Hf₃Zr₅Al₄ [No. 8]
functional: PBEsol
formation energy from the elements: -0.23 eV/atom

FrCs₃Cl₄ [No. 65]
functional: PET-MAD-S 1.6 (machine-learned potential)
formation energy from the elements: -2.22 eV/atom

KNaTl₂I₄ [No. 10]
functional: mBEEF
formation energy from the elements: -1.23 eV/atom

IrIn2 [I4/mcm]
functional: r²SCAN
formation energy from the elements: -0.23 eV/atom

PbPdPt₂O₆ [No. 65]
functional: HSE06
formation energy from the elements: -0.60 eV/atom

VGeAs [I4mm]
functional: PBEsol
formation energy from the elements: -0.27 eV/atom

Ti₅Pt₃ [No. 65]
functional: optB88-vdW
formation energy from the elements: -0.73 eV/atom

InPdCu2Sn8 [I4/mmm]
functional: optB86b-vdW
remark: doubtful: it includes the strain energy of another functional's geometry
formation energy from the elements: -0.05 eV/atom

MgCd₄S₂Se₃ [No. 44]
functional: AM05
remark: doubtful: it includes the strain energy of another functional's geometry
formation energy from the elements: -0.71 eV/atom

chalcopyrite CdSiSb₂
functional: WC
formation energy from the elements: 0.08 eV/atom

TaNbCo₂Si₂ [No. 115]
functional: r²SCAN
formation energy from the elements: -0.63 eV/atom

CaHgSe₂ [No. 166]
functional: PET-OMat-S+D3(BJ) (machine-learned potential)
formation energy from the elements: -1.00 eV/atom

NiPd₃In₈ [No. 221]
functional: SCAN+rVV10
formation energy from the elements: -0.41 eV/atom

InGa₂AlN₂P₂ [No. 6]
functional: HSE06
formation energy from the elements: -0.30 eV/atom

MoAl3 [P63/mmc]
functional: PET-OMat-S (machine-learned potential)
formation energy from the elements: -0.16 eV/atom

Ti6CoCuRh4 [I4/mmm]
functional: PET-OMat-S (machine-learned potential)
formation energy from the elements: -0.56 eV/atom

K₂SrO₂ [No. 164]
functional: WC
remark: doubtful: it includes the strain energy of another functional's geometry
formation energy from the elements: -1.69 eV/atom

CuSiSbS [R3m]
functional: PET-OMAD-S (machine-learned potential)
formation energy from the elements: -0.16 eV/atom

KNaBaSn [No. 216]
functional: PET-MAD-S 1.6 (machine-learned potential)
formation energy from the elements: -0.43 eV/atom

La₂GaZn₂Ge [No. 187]
functional: PET-OMat-S (machine-learned potential)
formation energy from the elements: -0.60 eV/atom

CsRbCaFI₃ [No. 44]
functional: r²SCAN
formation energy from the elements: -2.35 eV/atom

CaP₂ [No. 11]
functional: HSE06
remark: doubtful: it relaxed to a cell whose proportions differ from the given one's by over 8%
formation energy from the elements: -0.78 eV/atom

Ga₂AlBP₄ [No. 111]
functional: PBEsol
formation energy from the elements: -0.31 eV/atom

Ba₂SrS₃ [No. 71]
functional: RPA@r²SCAN
formation energy from the elements: -2.51 eV/atom

HgZn₃S₂Se₂ [No. 25]
functional: PET-OMat-S (machine-learned potential)
formation energy from the elements: -0.59 eV/atom

Ba₄ZnCd [No. 65]
functional: r²SCAN
formation energy from the elements: -0.20 eV/atom

Zn₃BN₃ [No. 123]
functional: PBEsol
formation energy from the elements: -0.04 eV/atom

Mg₃Ir₂Ag [No. 123]
functional: PBEsol
formation energy from the elements: -0.23 eV/atom

Hf2Sn2O [P-3m1]
functional: LDA
formation energy from the elements: -1.10 eV/atom

Ti₄B₃C [No. 8]
functional: BLYP
remark: doubtful: it includes the strain energy of another functional's geometry
formation energy from the elements: -0.69 eV/atom

CaMg₂Te₃ [No. 63]
functional: LDA
remark: doubtful: it includes the strain energy of another functional's geometry
formation energy from the elements: -1.01 eV/atom

CaZn₂O₃ [No. 157]
functional: PBEsol
formation energy from the elements: -1.90 eV/atom